Compound  Case  Theory  Remark  ΔBE(Ga 2p) relative to the Ga mean in the defect-free film [eV]
amorphous Ga-Zn-O with Ga:Zn = 5:1  Ga atom (neighbours O at 1.89, 1.90, 1.97 and 2.01 Å; H at 1.62 Å; nearest metal Ga at 2.97 Å; 1.62 Å from the defect) at an O vacancy holding two H (charge 0; as two H on metals; the missing O was bonded to 3 Ga; nearest metals Ga at 1.7 Å, Ga at 1.9 Å, Ga at 2.0 Å, Ga at 3.2 Å and Zn at 3.2 Å)  HSE06 ΔSCF on r2SCAN geometries  not checked against measurements; a learned potential made the glass; includes a lasting rearrangement of the glass  -0.34